First-principles data

Zn2GeS4 (I-4), P(S) | r2SCAN+rVV10, against HSE06's band edges | defect's donor level, below the conduction-band bottom: 2.19 eV | dopant's acceptor level above the valence-band top: 1.48 eV | defect's deepest level, from the nearer band edge: 1.48 eV
KSrSb (potassium strontium antimonide) (P6_3/mmc), H(i) | r2SCAN+rVV10, against HSE06's band edges | defect's donor level, below the conduction-band bottom: 0.79 eV | interstitial hydrogen's acceptor level above the valence-band top: 0.28 eV | defect's deepest level, from the nearer band edge: 0.28 eV
SrSn3S4 (strontium tin sulfide) (Cm), H(i) | r2SCAN+rVV10, against HSE06's band edges | defect's donor level, below the conduction-band bottom: 0.79 eV | interstitial hydrogen's acceptor level above the valence-band top: 0.92 eV | defect's deepest level, from the nearer band edge: 0.79 eV
Li2MgO2 (lithium magnesium oxide) (P-3m1), Li(Mg) | r2SCAN, against HSE06's band edges | defect's donor level, below the conduction-band bottom: 6.82 eV | defect's acceptor level, above the valence-band top: 1.39 eV | defect's deepest level, from the nearer band edge: 1.39 eV
Ca3Bi2Cl12 (P312), Na on Ca's site | r2SCAN+rVV10, against HSE06's band edges | defect's donor level, below the conduction-band bottom: 4.84 eV | dopant's acceptor level above the valence-band top: 0.87 eV | defect's deepest level, from the nearer band edge: 0.87 eV
Ca3Sb2 (Pnma), interstitial H | r2SCAN+rVV10, against HSE06's band edges | defect's donor level, below the conduction-band bottom: 1.22 eV | interstitial hydrogen's acceptor level above the valence-band top: 0.32 eV | defect's deepest level, from the nearer band edge: 0.32 eV
LiCu2I3 (lithium copper iodide) (Cmc2_1), H(i) | r2SCAN+rVV10, against HSE06's band edges | defect's donor level, below the conduction-band bottom: 3.22 eV | interstitial hydrogen's acceptor level above the valence-band top: 1.17 eV | defect's deepest level, from the nearer band edge: 1.17 eV
AgCuI2 (I-42d), interstitial H | r2SCAN+rVV10, against HSE06's band edges | defect's donor level, below the conduction-band bottom: 2.12 eV | interstitial hydrogen's acceptor level above the valence-band top: 1.12 eV | defect's deepest level, from the nearer band edge: 1.12 eV